hexagonal BiHf2S (P6_3/mmc) was studied in r2SCAN, intrinsic part, bands filled at 300 K, where its intrinsic spin Hall conductivity calculated with r²SCAN equals -321 ħ/e S/cm and its unconventional spin Hall conductivity (r²SCAN, spin polarisation along the spin flow) equals 130 ħ/e S/cm.
orthorhombic Pb2Pt3Sb (Cmcm) was studied in r2SCAN, intrinsic part, bands filled at 300 K, where its intrinsic spin Hall conductivity calculated with r²SCAN equals 604 ħ/e S/cm and its unconventional spin Hall conductivity (r²SCAN, spin polarisation along the spin flow) equals 316 ħ/e S/cm.
Within r2SCAN, intrinsic part, bands filled at 300 K, eta-Hf3N2 (R-3m) is found to have an intrinsic spin Hall conductivity calculated with r²SCAN of -365 ħ/e S/cm and an unconventional spin Hall conductivity (r²SCAN, spin polarisation along the spin flow) of 120 ħ/e S/cm.
orthorhombic CuTe5 (Cmcm) was studied in r2SCAN, intrinsic part, bands filled at 300 K, where its intrinsic spin Hall conductivity calculated with r²SCAN equals -119 ħ/e S/cm and its unconventional spin Hall conductivity (r²SCAN, spin polarisation along the spin flow) equals 586 ħ/e S/cm.
monoclinic Ta16B15 (C2) was studied in r2SCAN, intrinsic part, bands filled at 300 K, where its intrinsic spin Hall conductivity calculated with r²SCAN equals -1584 ħ/e S/cm and its unconventional spin Hall conductivity (r²SCAN, spin polarisation along the spin flow) equals 258 ħ/e S/cm.
tetragonal SnScTe (P4/nmm) was studied in r2SCAN, intrinsic part, bands filled at 300 K, where its intrinsic spin Hall conductivity calculated with r²SCAN equals -12 ħ/e S/cm and its unconventional spin Hall conductivity (r²SCAN, spin polarisation along the spin flow) equals 138 ħ/e S/cm.
Hf3NH2 (R-3m) was studied in r2SCAN, intrinsic part, bands filled at 300 K, where its intrinsic spin Hall conductivity calculated with r²SCAN equals -333 ħ/e S/cm and its unconventional spin Hall conductivity (r²SCAN, spin polarisation along the spin flow) equals 5 ħ/e S/cm.
tetragonal Nb4PbO6 (P4/mmm) was studied in r2SCAN, intrinsic part, bands filled at 300 K, where its intrinsic spin Hall conductivity calculated with r²SCAN equals -61 ħ/e S/cm and its unconventional spin Hall conductivity (r²SCAN, spin polarisation along the spin flow) equals 52 ħ/e S/cm.
Within r2SCAN, intrinsic part, bands filled at 300 K, monoclinic Pt5SbSe3 (Pc) is found to have an intrinsic spin Hall conductivity calculated with r²SCAN of 254 ħ/e S/cm and an unconventional spin Hall conductivity (r²SCAN, spin polarisation along the spin flow) of 345 ħ/e S/cm.
tetragonal Al2PaGe (P4/mmm) was studied in r2SCAN, intrinsic part, bands filled at 300 K, where its intrinsic spin Hall conductivity calculated with r²SCAN equals -90 ħ/e S/cm and its unconventional spin Hall conductivity (r²SCAN, spin polarisation along the spin flow) equals 1 ħ/e S/cm.
Ta3GaC (Cmcm) was studied in r2SCAN, intrinsic part, bands filled at 300 K, where its intrinsic spin Hall conductivity calculated with r²SCAN equals -1165 ħ/e S/cm and its unconventional spin Hall conductivity (r²SCAN, spin polarisation along the spin flow) equals 149 ħ/e S/cm.
Within r2SCAN, intrinsic part, bands filled at 300 K, A15 Nb3Si (Pm-3n) is found to have an intrinsic spin Hall conductivity calculated with r²SCAN of -814 ħ/e S/cm and an unconventional spin Hall conductivity (r²SCAN, spin polarisation along the spin flow) of 0 ħ/e S/cm.